Computed values

nitrogen substituting for oxygen together with added fluorine near the amorphous Al2O3/amorphous InGaZnO4 interface (6.5 Å into the a-InGaZnO4 from interface 1) was studied in r2SCAN (remark: one site in one model; a metastable level in HSE06; the glass itself may hold the carrier; includes a wider rearrangement of the stack; the same calculation in HSE06 missed its lab check), where its Et − Ev (+2/+1), a-InGaZnO4 equals 1.13 eV and its Et − Ev (+1/0), a-InGaZnO4 equals 1.20 eV.
an O-vacancy complex with 2 N in place of 2 neighboring O, near the interface between amorphous SiO2 and the amorphous InGaZnO4 beneath it (0.8 Å into the a-InGaZnO4 from interface 1) was studied in r2SCAN (remark: one site in one model; a metastable level in HSE06; includes a wider rearrangement of the stack; an unsure charge correction; the same calculation in HSE06 missed its lab check), where its Et − Ev (+3/+2), a-InGaZnO4 equals 1.19 eV and its Et − Ev (+2/+1), a-InGaZnO4 equals 0.00 eV.